Calculated properties

compound & system & method & remark & result \\
\hline
a-HfO$_2$ (F coverage: 6.7 nm⁻²) & reaction [C2H6N]* + MoCl5 → Cl* + [C2H6N]MoCl4 at a full inhibitor layer of (dimethylamino)trimethylsilane (bound by SiMe3(NMe2) + F* → C2H6N* + SiC3H9F; 2.5 per nm²), surface cell area 1.19 nm², p = 10 Pa & transition-state theory on optB88-vdW//r2SCAN+rVV10 & not checked against measurements; an unconfirmed saddle; in the adsorbed product the ligand only bridges to the surface; one patch of a glass that a learned potential made; other bonds change too; the slab has a lower form; with estimated vibrations & log10 of the back-reaction rate constant in s⁻¹ at 400 °C 0.9 \\
clean (110) facet of W & reaction C4H9S* → C4H9* + S* at a full inhibitor layer of butanethiol (bound by BuSH → C4H9S* + ½ H2; 6.1 per nm²), 1.48 nm² periodic slab model & transition-state theory on rev-vdW-DF2//r2SCAN+rVV10 & r2SCAN+rVV10 missed its lab check on layers' densities and losses; the products may lie far above their lowest places; with estimated vibrations & log10 of the back-reaction rate constant in s⁻¹ at 250 °C 6.0 \\
Si-CH$_3$-terminated amorphous SiO$_2$ (4.1 groups per nm²) & reaction Hf(NEtMe)4 → Hf(NEtMe)3* + NEtMe* (opening one of the surface's Si-O bonds; Hf(NEtMe)4 = tetrakis(ethylmethylamido)hafnium), 1.45 nm² periodic slab model & r2SCAN+rVV10 & one patch of a glass that a learned potential made; the saddle covers only part of the step; the slab may have a lower form & d$_{TS}$(Hf–O) of the bond formed in the reaction 2.16 angstrom; d$_{TS}$(N–Si) of the bond formed in the reaction 1.89 angstrom; Hf–N separation at the saddle point for the bond that breaks 2.42 angstrom; O–Si separation at the saddle point for the bond that breaks 2.18 angstrom; lower bound on the imaginary frequency along the reaction coordinate at the transition state 74 cm⁻¹; zero-point energy correction to the transition-state energy relative to the separated reactants 0.21 eV \\
amorphous Ta2O5 with 4.7 OH per nm² & reaction [C4H9O3P]H* + MoCl5 → [C4H9O3P]MoCl4* + HCl at a full inhibitor layer of butylphosphonic acid (bound by BuPO3H2 + OH* → PC4H10O3* + H2O; 4.7 per nm²), 1.27 nm² cell, gas at 10 Pa & transition-state theory on r2SCAN+rVV10 & not checked against measurements; an unconfirmed saddle; one patch of a glass that a learned potential made; the slab has a lower form; with estimated vibrations & base-10 logarithm of the Arrhenius A factor for reaction from the adsorbed precursor state in s⁻¹ at 400 °C 12.4 \\